delafossite CuInO<sub>2</sub> in #166, temperature: 300, mass of: In, mass: 45.0 | Boltzmann equation in r2SCAN, with In's mass set to 45 | average lattice thermal conductivity at 300 K (BTE, r2SCAN) with the atomic mass of one element changed 32.08 W m⁻¹ K⁻¹ | lattice thermal conductivity along the most conductive direction at 300 K (BTE, r2SCAN, atomic mass of one element changed) 44.96 W m⁻¹ K⁻¹ | κ<sub>lat</sub> along the lowest-conductivity axis (T = 300 K, BTE, r²SCAN, mass of one atomic species changed) 25.64 W m⁻¹ K⁻¹ | lattice thermal conductivity anisotropy κ<sub>max</sub>/κ<sub>min</sub> at 300 K with one element's mass changed (BTE, r2SCAN) 1.75 | isotopically pure average lattice thermal conductivity at 300 K (r2SCAN, BTE, one element's mass changed) 33.10 W m⁻¹ K⁻¹ | average phonon linewidth-to-frequency ratio at 300 K from the r2SCAN Boltzmann transport equation with the mass of one element modified 1.01 %
Al<sub>2</sub>SbAs in #122, temperature: 300, mass of: Al, mass: 69.7 | Boltzmann equation in r2SCAN+rVV10, with Al's mass set to 69.7 | average lattice thermal conductivity at 300 K (BTE, r2SCAN) with the atomic mass of one element changed 25.33 W m⁻¹ K⁻¹ | lattice thermal conductivity along the most conductive direction at 300 K (BTE, r2SCAN, atomic mass of one element changed) 26.06 W m⁻¹ K⁻¹ | κ<sub>lat</sub> along the lowest-conductivity axis (T = 300 K, BTE, r²SCAN, mass of one atomic species changed) 23.85 W m⁻¹ K⁻¹ | lattice thermal conductivity anisotropy κ<sub>max</sub>/κ<sub>min</sub> at 300 K with one element's mass changed (BTE, r2SCAN) 1.09 | isotopically pure average lattice thermal conductivity at 300 K (r2SCAN, BTE, one element's mass changed) 25.45 W m⁻¹ K⁻¹ | average phonon linewidth-to-frequency ratio at 300 K from the r2SCAN Boltzmann transport equation with the mass of one element modified 0.45 %
wadeite-type Rb<sub>2</sub>TiSi<sub>3</sub>O<sub>9</sub>, temperature: 300, mass of: Rb, mass: 10.0 | Boltzmann equation in r2SCAN, with Rb's mass set to 10 | average lattice thermal conductivity at 300 K (BTE, r2SCAN) with the atomic mass of one element changed 3.69 W m⁻¹ K⁻¹ | lattice thermal conductivity along the most conductive direction at 300 K (BTE, r2SCAN, atomic mass of one element changed) 4.81 W m⁻¹ K⁻¹ | κ<sub>lat</sub> along the lowest-conductivity axis (T = 300 K, BTE, r²SCAN, mass of one atomic species changed) 3.13 W m⁻¹ K⁻¹ | lattice thermal conductivity anisotropy κ<sub>max</sub>/κ<sub>min</sub> at 300 K with one element's mass changed (BTE, r2SCAN) 1.54 | isotopically pure average lattice thermal conductivity at 300 K (r2SCAN, BTE, one element's mass changed) 3.71 W m⁻¹ K⁻¹ | average phonon linewidth-to-frequency ratio at 300 K from the r2SCAN Boltzmann transport equation with the mass of one element modified 2.23 %
HgZn<sub>3</sub>Te<sub>4</sub> in #121, temperature: 300, mass of: Hg, mass: 65.4 | Boltzmann equation in r2SCAN+rVV10, with Hg's mass set to 65.4 | average lattice thermal conductivity at 300 K (BTE, r2SCAN) with the atomic mass of one element changed 5.79 W m⁻¹ K⁻¹ | lattice thermal conductivity along the most conductive direction at 300 K (BTE, r2SCAN, atomic mass of one element changed) 6.05 W m⁻¹ K⁻¹ | κ<sub>lat</sub> along the lowest-conductivity axis (T = 300 K, BTE, r²SCAN, mass of one atomic species changed) 5.28 W m⁻¹ K⁻¹ | lattice thermal conductivity anisotropy κ<sub>max</sub>/κ<sub>min</sub> at 300 K with one element's mass changed (BTE, r2SCAN) 1.15 | isotopically pure average lattice thermal conductivity at 300 K (r2SCAN, BTE, one element's mass changed) 5.88 W m⁻¹ K⁻¹ | average phonon linewidth-to-frequency ratio at 300 K from the r2SCAN Boltzmann transport equation with the mass of one element modified 1.56 %